First-principles data

Task: estimate the r2SCAN meta-GGA result for DyMnGa in #189 (remark: 4f moments left out; the magnetic order is undecided).
Answer: net magnetic moment 0.52 μB/atom

Task: estimate the r2SCAN meta-GGA result for Gd2Zr2O7 in Ama2 (remark: the magnetic order is undecided).
Answer: net magnetic moment 0.00 μB/atom

Q: What does r2SCAN meta-GGA give for NiIn4Nb5O20 in #13?
A: The net magnetic moment is 0.00 μB/atom.

Q: What does r2SCAN meta-GGA give for FeTiN2 in #141?
A: The net magnetic moment is 0.00 μB/atom.

Task: estimate the r2SCAN+rVV10 result for Cd9Te7Se2 in #36.
Answer: net magnetic moment 0.00 μB/atom

Q: What does r2SCAN meta-GGA give for Ni2VPb in #59?
A: The net magnetic moment is 0.00 μB/atom.

Task: estimate the r2SCAN+rVV10 result for MgSi4C4O in #160.
Answer: net magnetic moment 0.00 μB/atom

Q: What does r2SCAN meta-GGA give for RhGeP in #31?
A: The net magnetic moment is 0.00 μB/atom.

Q: What does r2SCAN+rVV10 give for Sc2Zr2C3Cl2 in #164?
A: The net magnetic moment is 0.00 μB/atom.

Q: What does r2SCAN meta-GGA give for InAl2As3 in #36?
A: The net magnetic moment is 0.00 μB/atom.

Task: estimate the r2SCAN meta-GGA result for TiVB2C in R3m.
Answer: net magnetic moment 0.00 μB/atom

Q: What does r2SCAN meta-GGA give for RaBa3SrO(O2)4 in #107?
A: The net magnetic moment is 0.00 μB/atom.

Task: estimate the r2SCAN meta-GGA result for Ni7Ga4Si3 in #146.
Answer: net magnetic moment 0.00 μB/atom

Q: What does r2SCAN+rVV10 give for KLi9Ba17Sc9Ge12Si6 in #25?
A: The net magnetic moment is 0.00 μB/atom.

Q: What does r2SCAN meta-GGA give for K6Mo2O9 in #225?
A: The net magnetic moment is 0.00 μB/atom.

Task: estimate the r2SCAN meta-GGA result for IrO2 in Pa-3.
Answer: net magnetic moment 0.21 μB/atom

Q: What does r2SCAN meta-GGA give for RbTl3Ca8CoTa9NbSbO39 in #1 (remark: the magnetic order is undecided)?
A: The net magnetic moment is 0.06 μB/atom.

Q: What does r2SCANh give for Ti4Sn11TeO32 in #69?
A: The net magnetic moment is 0.00 μB/atom.

Q: What does r2SCAN meta-GGA give for SrCdHf2O6 in Pmc21?
A: The net magnetic moment is 0.00 μB/atom.

Q: What does HSE06 hybrid DFT give for KHf3V8O24 in P1?
A: The net magnetic moment is 0.14 μB/atom.

Task: estimate the rev-vdW-DF2 result for ordered SrSmGa0.75Al0.25O4 in #1 (remark: 4f moments left out).
Answer: net magnetic moment 0.00 μB/atom

Q: What does r2SCAN+U+rVV10 give for Pb2Mn3O8 in #12?
A: The net magnetic moment is 0.69 μB/atom.

Q: What does HSE06+D3 give for CsBe2Al2SbTe4 in #21?
A: The net magnetic moment is 0.00 μB/atom.

Task: estimate the r2SCAN meta-GGA result for PdGe in #63.
Answer: net magnetic moment 0.00 μB/atom

Task: estimate the r2SCAN+rVV10 result for CsLu2CuTeSe3 in Cmc21.
Answer: net magnetic moment 0.00 μB/atom

Task: estimate the r2SCAN meta-GGA result for Pt8Ga in #139.
Answer: net magnetic moment 0.00 μB/atom

Task: estimate the r2SCAN meta-GGA result for Hf3Tl2B4 in #187.
Answer: net magnetic moment 0.00 μB/atom

Task: estimate the r2SCAN meta-GGA result for TiSn4O6 in #114.
Answer: net magnetic moment 0.00 μB/atom

Task: estimate the r2SCAN+rVV10 result for SrGa2Se4 in #66.
Answer: net magnetic moment 0.00 μB/atom

Task: estimate the HSE06+D3 result for Li2CdGeS4 in Pmn21.
Answer: net magnetic moment 0.00 μB/atom

Q: What does r2SCAN meta-GGA give for CaZnGa4O8 in #216?
A: The net magnetic moment is 0.00 μB/atom.

Task: estimate the r2SCAN+rVV10 result for ordered CaMg0.5Cd0.5S2 in #10.
Answer: net magnetic moment 0.00 μB/atom